{"compound": "C4 Co1 La3", "space_group": "C2/m", "system": "(001) surface plane, spin-unpolarized", "method": "r2SCAN+rVV10", "specific surface energy [J/m2]": 1.29}
{"compound": "Ga3 O5 Rb1", "space_group": "Pbcm", "system": "(100) surface plane", "method": "r2SCAN", "valence band maximum below the vacuum level [eV]": 5.58}
{"compound": "Zn2InCl5", "space_group": "Fd-3m", "system": "(110) surface", "method": "r2SCAN+rVV10", "remark": "perhaps lowered by a distortion", "specific surface energy [J/m2]": 0.21}
{"compound": "K2Sn2O3", "space_group": "P42/nnm", "method": "r2SCAN+rVV10", "shear modulus [GPa]": 23, "elastic modulus [GPa]": 56}
{"compound": "Na1 Rh1 Si1", "space_group": "P4/nmm", "method": "r2SCAN+rVV10", "density [g/cm³]": 4.59, "energy of cohesion [eV/atom]": 4.50, "DOS at the Fermi level [per eV per atom]": 0.177}
{"compound": "Ni1 Pr2 Sb2", "space_group": "I-42d", "system": "(105) surface plane, spin-unpolarized", "method": "r2SCAN+rVV10", "WF [eV]": 3.68}
{"compound": "B6 Sn1", "space_group": "P-3m1", "method": "r2SCAN", "remark": "without spin-orbit coupling", "theoretical bandgap [eV]": 0.00}
{"compound": "Li6 O6 Pb1 Sr2", "space_group": "R-3", "method": "r2SCAN", "surface energy weighted by Wulff facet area fractions [J/m2]": 0.46, "largest {hkl} Wulff area fraction [%]": 96, "flatness of the equilibrium crystal shape": 1, "elongation ratio of the Wulff shape": 1.3, "sphericity of the Wulff shape": 0.81, "E_f of a 5 nm nanoparticle [eV/atom]": -2.008}
{"compound": "Ce4 Ni1 Sb4", "space_group": "I-42m", "method": "r2SCAN", "bulk elastic modulus [GPa]": 56}
{"compound": "Heusler Pd2TiAl", "method": "r2SCAN", "ΔH_f [eV/atom]": -0.77}
{"compound": "Ag14 Eu2 Pd3", "space_group": "R-3m", "system": "(11-23) surface plane", "method": "r2SCAN", "specific surface energy [J/m2]": 1.04}
{"compound": "Cu3 O6 Sc1", "space_group": "Cmmm", "system": "(110) surface plane", "method": "r2SCAN+U+rVV10", "remark": "may be polar", "specific surface energy [J/m2]": 1.29}